Simulation summary

Y3Au3Bi4 in #220, Y on the Au site by r2SCAN+rVV10 with HSE06 band edges → no. of unpaired e⁻ (charge +2) 0.00, no. of unpaired e⁻ (charge +1) 1, no. of unpaired e⁻ (charge 0) 2
cristobalite-type BPO4 in I-4, Cl on O's site by r2SCAN with HSE06 band edges → E(-1/+1) - E_VBM 5.58 eV, E_CBM - E(-1/+1) 3.94 eV
BaSr2As2 in #164, Co at the Sr position by r2SCAN+rVV10 with HSE06 band edges → ZPL (h⁺ capture at q = -1) 1.33 eV, Franck–Condon relaxation energy on hole trapping by the -1 charge state 0.30 eV, mean phonon energy of the q → q + 1 hole-capture transition with q = -1 16 meV, lower bound to the Huang-Rhys S factor for hole capture at a centre in charge state -1 18.0, classical NMP hole-capture barrier (initial charge state -1) 0.90 eV, luminescence band maximum for radiative capture of a hole by the defect with charge -1 1.03 eV
BiFeIrO6 in #163, (0001) surface plane, a half-occupied layer of Fe termination above 3 O by r2SCAN meta-GGA → direction-averaged surface stress (tensile positive) -3.6 N/m
C10H15CaNO9P2 in P-1, (010) surface, ending in 2 H (out of 3 H) over O, H, H (out of 3 H), H2O2, H, C2H and C4HO4, from the bulk band edges by HSE06 hybrid DFT → ionization energy 6.8 eV
Sr2Ca(PO4)2 in R-3m, (01-15) surface, ending in O over 2 O by r2SCAN meta-GGA → calculated Eg(surface) 5.10 eV
Lu2SiO5 (lutetium orthosilicate) in #14, electron self-trapping by r2SCAN meta-GGA → trapping energy 0.15 eV, Ec − Et 1.52 eV, strain energy of the distorted lattice 1.37 eV, hopping activation energy Ea 0.10 eV
Pd2Si0.238As0.762 in P-62m, random alloy by r2SCAN meta-GGA → energy of mixing -5.8 meV atom⁻¹, ΔH_mix/[x(1 − x)] -0.097 eV per shared site, ρ 10.01 g/cc, (V − V_Vegard)/V_Vegard 0.2 %
LaCoZn2 in Cmcm, (010) surface, ending in La over 2 Zn by r2SCAN meta-GGA → E_vac − EF 2.6 eV
ZnWO4 in P2/c, Cr on Zn's site by r2SCAN with HSE06 band edges (remark: further charges may be stable) → no. of unpaired e⁻ (charge +4) 0.00, no. of unpaired e⁻ (charge +3) 1, no. of unpaired e⁻ (charge +2) 2, no. of unpaired e⁻ (charge +1) 3, no. of unpaired e⁻ (charge 0) 4
SrCa2O3 in #164, Cl at the O position, site 1b at 0 0 0.5 by r2SCAN with HSE06 band edges → E(0/+1) - E_VBM 4.97 eV, donor ionization energy (0/+1) 0.03 eV
Ac3Si2S8I in C2/c, S on Si's site by r2SCAN+rVV10 with HSE06 band edges (remark: further charges may be stable) → E(-2/-1) - E_VBM 1.95 eV, E_CBM - E(-2/-1) 2.06 eV, E(-4/-2) - E_VBM 2.51 eV, E_CBM - E(-4/-2) 1.50 eV